DFT results

Zr6Ta3IrRh2 (Cmmm) / DFT (r2SCAN) / mass per unit volume: 10.87 g/cm^3 / mean nearest-neighbor separation: 2.875 angstrom / unit-cell edge length a: 4.666 angstrom / unit cell dimension b: 13.99 angstrom / c lattice constant: 6.967 angstrom / average distance from Rh to its 8 nearest neighbors: 2.850 angstrom
Zn3Mg3Se5Te (P3m1) / DFT (r2SCAN) / CBM effective mass: 0.16 m0